Calculations on the 17 non-hydroxyl O atoms (those within 4 Å of the defect) at an O vacancy holding two H (charge +2; as one H on metal and a hydroxyl; the missing O was bonded to 1 Ga and 2 Zn; nearest metals Ga at 1.7 Å, Zn at 2.1 Å, Zn at 2.1 Å, Zn at 2.9 Å and Zn at 3.8 Å) in amorphous gallium-zinc oxide (1:1 Ga:Zn) with DFT-r2SCAN (remark: not checked against measurements; a learned potential made the glass; without the cell's charged background, about 0.2 eV higher per unit of positive charge) yield a mean initial-state O 1s binding-energy shift (relative to the same atoms without the defect) of 0.31 eV.
Calculations on the 17 non-hydroxyl O atoms (those within 4 Å of the defect) at an O vacancy holding two H (charge +2; as one H on metal and a hydroxyl; the missing O was bonded to 1 Ga and 3 Zn; nearest metals Ga at 1.7 Å, Zn at 2.1 Å, Zn at 2.3 Å, Zn at 2.9 Å and Ga at 3.4 Å) in amorphous gallium-zinc oxide (1:2 Ga:Zn) with DFT-r2SCAN (remark: not checked against measurements; a learned potential made the glass; without the cell's charged background, about 0.2 eV higher per unit of positive charge) yield a mean initial-state O 1s binding-energy shift (relative to the same atoms without the defect) of 0.28 eV.
Calculations on the 13 O atoms (those within 4 Å of the defect) at an O vacancy (charge +2; the missing O was bonded to 4 In; nearest metals In at 2.3 Å, In at 2.7 Å, In at 2.7 Å, In at 2.9 Å and In at 3.5 Å) in amorphous indium-zinc oxide (5:1 In:Zn) with DFT-r2SCAN (remark: not checked against measurements; a learned potential made the glass; includes a lasting rearrangement of the glass; without the cell's charged background, about 0.2 eV higher per unit of positive charge) yield a mean initial-state O 1s binding-energy shift (relative to the same atoms without the defect) of 0.00 eV.
Calculations on the 11 O atoms (those within 4 Å of the defect) at interstitial H (charge -1; as H on metal; nearest metals In at 1.7 Å, Ga at 2.3 Å, Ga at 2.7 Å, Ga at 2.9 Å and Ga at 3.0 Å) in amorphous In-Ga oxide (In:Ga = 1:5) with DFT-r2SCAN (remark: not checked against measurements; a learned potential made the glass; usually not the lowest form at this charge; includes a lasting rearrangement of the glass; without the cell's charged background, about 0.2 eV higher per unit of positive charge) yield a mean initial-state O 1s binding-energy shift (relative to the same atoms without the defect) of -0.03 eV.
With DFT-r2SCAN, we obtain for the 12 O atoms (those within 4 Å of the defect) at an O vacancy (charge 0; the missing O was bonded to 1 In, 1 Ga and 1 Zn; nearest metals Zn at 1.5 Å, In at 1.6 Å, Ga at 2.6 Å, Ga at 3.3 Å and In at 3.7 Å) in melt-quenched amorphous InGaZnO4 (quench rate 3 K/ps) (remark: not checked against measurements; a learned potential made the glass) a mean initial-state O 1s binding-energy shift (relative to the same atoms without the defect) of -0.14 eV.
Calculations on the 12 O atoms (those within 4 Å of the defect) at an O vacancy (charge +2; the missing O was bonded to 2 Ga and 1 Zn; nearest metals Ga at 1.8 Å, Zn at 2.3 Å, Ga at 2.4 Å, Ga at 3.1 Å and Ga at 3.1 Å) in amorphous Ga-Zn oxide (Ga:Zn = 2:1) with DFT-r2SCAN (remark: not checked against measurements; a learned potential made the glass; without the cell's charged background, about 0.2 eV higher per unit of positive charge) yield a mean initial-state O 1s binding-energy shift (relative to the same atoms without the defect) of 0.24 eV.
With DFT-r2SCAN, we obtain for the 17 O atoms (those within 4 Å of the defect) at an O vacancy holding one H (charge -1; as H on metal; the missing O was bonded to 3 In; nearest metals In at 1.7 Å, In at 1.9 Å, In at 2.2 Å, In at 3.3 Å and In at 3.7 Å) in amorphous In2O3 (remark: not checked against measurements; a learned potential made the glass; the structure isn't a minimum in HSE06; it may ionize in a larger cell; metals trap two of the electrons, and in HSE06 such forms are almost never as stable as charge +1; without the cell's charged background, about 0.2 eV higher per unit of positive charge) a mean initial-state O 1s binding-energy shift (relative to the same atoms without the defect) of -0.06 eV.
Calculations on the 8 non-hydroxyl O atoms (those within 4 Å of the defect) at interstitial H (charge -1; as a hydroxyl; nearest metals Zn at 2.5 Å, Zn at 2.7 Å, In at 2.7 Å, In at 3.0 Å and In at 3.0 Å) in amorphous indium-zinc oxide (2:1 In:Zn) with DFT-r2SCAN (remark: not checked against measurements; a learned potential made the glass; the structure isn't a minimum in HSE06; it may ionize in a larger cell; metals trap two of the electrons, and in HSE06 such forms are almost never as stable as charge +1; includes a lasting rearrangement of the glass; without the cell's charged background, about 0.2 eV higher per unit of positive charge) yield a mean initial-state O 1s binding-energy shift (relative to the same atoms without the defect) of 0.17 eV.
With DFT-r2SCAN, we obtain for the 12 O atoms (those within 4 Å of the defect) at an O vacancy (charge +2; the missing O was bonded to 2 In, 1 Ga and 1 Zn; nearest metals Zn at 2.3 Å, In at 2.5 Å, In at 2.7 Å, Ga at 2.9 Å and In at 3.1 Å) in amorphous In-Ga-Zn oxide (In:Ga:Zn = 3:1:1) (remark: not checked against measurements; a learned potential made the glass; without the cell's charged background, about 0.2 eV higher per unit of positive charge) a mean initial-state O 1s binding-energy shift (relative to the same atoms without the defect) of 0.20 eV.
Calculations on the 14 O atoms (those within 4 Å of the defect) at an O vacancy holding one H (charge +1; as H on metal; the missing O was bonded to 3 Ga; nearest metals Ga at 1.9 Å, Ga at 2.0 Å, Ga at 2.3 Å, Ga at 3.4 Å and Ga at 3.4 Å) in amorphous Ga-Zn oxide (Ga:Zn = 5:1) with DFT-r2SCAN (remark: not checked against measurements; a learned potential made the glass; without the cell's charged background, about 0.2 eV higher per unit of positive charge) yield a mean initial-state O 1s binding-energy shift (relative to the same atoms without the defect) of 0.16 eV.
With DFT-r2SCAN, we obtain for the 19 O atoms (those within 4 Å of the defect) at an O vacancy holding two H (charge 0; as two H on metals; the missing O was bonded to 3 Ga; nearest metals Ga at 1.9 Å, Ga at 2.2 Å, Ga at 2.6 Å, Ga at 2.7 Å and Ga at 2.9 Å) in amorphous Ga2O3 (remark: not checked against measurements; a learned potential made the glass) a mean initial-state O 1s binding-energy shift (relative to the same atoms without the defect) of -0.01 eV.